Calculated properties

Calculations on the (100) surface of rutile GeO2 [P42/mnm] (15.6 Å film) with MACE-MPA-0 (machine-learned potential) yield a surface energy σ of 0.9 J/m^2. With PBEsol+D3(BJ), we obtain for the (001) surface of strontianite (SrCO3) (12.6 Å film) (remark: doubtful: it includes the strain energy of another functional's geometry) a surface energy σ of 1.0 J/m^2. With PBEsol, we obtain for the (11-20) surface of BeZn2S2Se [P3m1] (7.5 Å film) a surface energy σ of 0.4 J/m^2. With PBE+D3(BJ), we obtain for the (11-20) surface of MgBC [P-6m2] (7.1 Å film) (remark: doubtful: it includes the strain energy of another functional's geometry) a surface energy σ of 2.1 J/m^2. With PBE, we obtain for the (010) surface of Ni3In2Sb2 [Cm] (10.2 Å film) a surface energy σ of 0.9 J/m^2. With LAK, we obtain for the (100) surface of PbCaO2 [Pmma] (7.4 Å film) (remark: doubtful: it includes the strain energy of another functional's geometry) a surface energy σ of 0.5 J/m^2. Calculations on the (100) surface of TaVN2 [Imm2] (8.6 Å film) with MACE-MPA-0 (machine-learned potential) yield a surface energy σ of 2.0 J/m^2. With EAM (force field), we obtain for the (110) surface of bcc Ta (11.6 Å film) a surface energy σ of 2.0 J/m^2. In the lab, Ta (Im-3m) shows a mean surface energy of 2.5 J/m² (solid-vapor, at the melting point). Calculations on the (100) surface of In4GaSb5 [Imm2] (4.6 Å film) with MACE-MPA-0 (machine-learned potential) yield a surface energy σ of 0.3 J/m^2. Calculations on the (010) surface of PtNiGeSi [P21/m] (5.4 Å film) with PET-OMat-S (machine-learned potential) yield a surface energy σ of 1.3 J/m^2. Calculations on the (010) surface of TiNbGe2 [Cmmm] (9.4 Å film) with PBEsol yield a surface energy σ of 1.2 J/m^2. Calculations on the (100) surface of TiCuAl4 [P4/nmm] (6.0 Å film) with PET-OMat-S (machine-learned potential) yield a surface energy σ of 1.1 J/m^2. With PBEsol, we obtain for the (100) surface of rutile VO2 [P42/mnm] (11.3 Å film) a surface energy σ of 0.7 J/m^2. With PET-OMat-S (machine-learned potential), we obtain for the (11-20) surface of CdZnO2 [R3m] (10.1 Å film) a surface energy σ of 0.6 J/m^2. With PBE, we obtain for the (101) surface of tetragonal BaFe2As2 [I4/mmm] (11.2 Å film) (remark: doubtful: it includes the strain energy of another functional's geometry) a surface energy σ of 1.2 J/m^2. With PET-OMAD-S (machine-learned potential), we obtain for the (010) surface of TiPdSi2 [Pmc21] (14.3 Å film) a surface energy σ of 1.5 J/m^2.